Calculated properties

According to r2SCAN + SOC, SrBiO3 in C2/c (remark: The undoped crystal's own electrons and holes change the coefficient by 10 μV/K or more up to 10¹⁸ per cm³ at 600 K and up to 10¹⁹ at 900 K, and the second set's often at heavier doping and lower temperature too. Those values, of which some even have their sign reversed, hang on the gap, and on giving electrons and holes the same relaxation time. r2SCAN usually makes a gap too narrow. HSE06 gives these bands a gap of 1.29 eV) has a relaxation-time-normalized electrical conductivity of the undoped crystal at 600 K of 0.0040 ×10¹⁸ per Ω m s and a relaxation-time-normalized electrical conductivity of the undoped crystal at 900 K of 0.10 ×10¹⁸ per Ω m s.

At the r2SCAN + SOC level, Cu2CdSiSe2S2 in C2 (remark: The undoped crystal's own electrons and holes change the coefficient by 10 μV/K or more up to 10¹⁸ per cm³ at 900 K, and the second set's often at heavier doping and lower temperature too. Those values hang on the gap, and on giving electrons and holes the same relaxation time. r2SCAN usually makes a gap too narrow. HSE06 gives these bands a gap of 1.85 eV) shows a relaxation-time-normalized electrical conductivity of the undoped crystal at 600 K of 0.00020 ×10¹⁸ per Ω m s and a relaxation-time-normalized electrical conductivity of the undoped crystal at 900 K of 0.013 ×10¹⁸ per Ω m s.

At the r2SCAN + SOC level, Bi2Sn2Te5 in P-3m1 (remark: The undoped crystal's own electrons and holes change the coefficient by 10 μV/K or more up to 10¹⁹ per cm³ at 300 K, up to 10²⁰ at 600 K and up to 10²⁰ at 900 K, and the second set's often at heavier doping and lower temperature too. Those values hang on the overlap, and on giving electrons and holes the same relaxation time. r2SCAN can close a real gap. HSE06 gives these bands no gap) shows a relaxation-time-normalized electrical conductivity of the undoped crystal at 300 K of 3.5 ×10¹⁸ per Ω m s, a relaxation-time-normalized electrical conductivity of the undoped crystal at 600 K of 7.9 ×10¹⁸ per Ω m s and a relaxation-time-normalized electrical conductivity of the undoped crystal at 900 K of 12 ×10¹⁸ per Ω m s.

At the r2SCAN + SOC level, Cd2GeSiP4 in I-4 shows a relaxation-time-normalized electrical conductivity of the undoped crystal at 900 K of 0.00041 ×10¹⁸ per Ω m s.